Relaxed structures from a DFT study of the reaction H2O2* → 2 OH* on Ir(111) precovered with 2.9 PF3 per nm²

They can include metastable forms and reference structures, such as a clean host or a free molecule. Learned potentials proposed many of the starting structures, and made any amorphous part.

A slab (F9Ir96P3), relaxed in rev-vdW-DF2 with the first 64 atoms held:
108
Lattice="10.9144 0 0 -5.4572 9.4522 0 0 0 27.5" pbc="T T F"
Ir 1.364 0.788 6
Ir 4.093 0.788 6
Ir 6.822 0.788 6
Ir 9.55 0.788 6
Ir 0 3.151 6
Ir 2.729 3.151 6
Ir 5.457 3.151 6
Ir 8.186 3.151 6
Ir -1.364 5.514 6
Ir 1.364 5.514 6
Ir 4.093 5.514 6
Ir 6.822 5.514 6
Ir -2.729 7.877 6
Ir 0 7.877 6
Ir 2.729 7.877 6
Ir 5.457 7.877 6
Ir 0 0 8.228
Ir 2.729 0 8.228
Ir 5.457 0 8.228
Ir 8.186 0 8.228
Ir -1.364 2.363 8.228
Ir 1.364 2.363 8.228
Ir 4.093 2.363 8.228
Ir 6.822 2.363 8.228
Ir -2.729 4.726 8.228
Ir 0 4.726 8.228
Ir 2.729 4.726 8.228
Ir 5.457 4.726 8.228
Ir -4.093 7.089 8.228
Ir -1.364 7.089 8.228
Ir 1.364 7.089 8.228
Ir 4.093 7.089 8.228
Ir 0 1.575 10.456
Ir 2.729 1.575 10.456
Ir 5.457 1.575 10.456
Ir 8.186 1.575 10.456
Ir -1.364 3.938 10.456
Ir 1.364 3.938 10.456
Ir 4.093 3.938 10.456
Ir 6.822 3.938 10.456
Ir -2.729 6.301 10.456
Ir 0 6.301 10.456
Ir 2.729 6.301 10.456
Ir 5.457 6.301 10.456
Ir -4.093 8.665 10.456
Ir -1.364 8.665 10.456
Ir 1.364 8.665 10.456
Ir 4.093 8.665 10.456
Ir 1.364 0.788 12.684
Ir 4.093 0.788 12.684
Ir 6.822 0.788 12.684
Ir 9.55 0.788 12.684
Ir 0 3.151 12.684
Ir 2.729 3.151 12.684
Ir 5.457 3.151 12.684
Ir 8.186 3.151 12.684
Ir -1.364 5.514 12.684
Ir 1.364 5.514 12.684
Ir 4.093 5.514 12.684
Ir 6.822 5.514 12.684
Ir -2.729 7.877 12.684
Ir 0 7.877 12.684
Ir 2.729 7.877 12.684
Ir 5.457 7.877 12.684
Ir 2.735 0.008 14.915
Ir -1.359 2.354 14.895
Ir 1.382 2.354 14.908
Ir 4.089 2.354 14.915
Ir 6.817 2.358 14.898
Ir 0.01 4.726 14.896
Ir 2.739 4.725 14.893
Ir 5.458 4.735 14.91
Ir 8.182 4.728 14.887
Ir -1.362 7.096 14.898
Ir 1.374 7.103 14.912
Ir 4.102 7.084 14.908
Ir 6.814 7.083 14.912
Ir -5.45 9.443 14.893
Ir 0.01 9.446 14.909
Ir 2.722 9.438 14.911
Ir -0.013 1.571 17.067
Ir 5.483 1.591 17.069
Ir 8.206 1.587 17.069
Ir -1.358 3.933 17.079
Ir 4.098 3.939 17.066
Ir 6.851 3.917 17.068
Ir 1.362 3.951 17.072
Ir -2.696 6.287 17.072
Ir -0.001 6.276 17.066
Ir 2.729 6.275 17.07
Ir -1.36 8.633 17.07
Ir -4.087 8.663 17.067
Ir 4.121 8.676 17.069
Ir 2.735 1.572 17.297
Ir 5.471 6.294 17.309
Ir 1.373 8.661 17.299
P 2.723 1.569 19.453
P 5.483 6.272 19.464
P 1.394 8.679 19.455
F 3.122 0.256 20.221
F 6.182 0.425 20.222
F 1.385 1.871 20.217
F 3.653 2.572 20.227
F 6.42 5.263 20.218
F 4.152 5.955 20.235
F 0.715 7.503 20.243
F 5.889 7.576 20.241
F 2.774 8.685 20.21
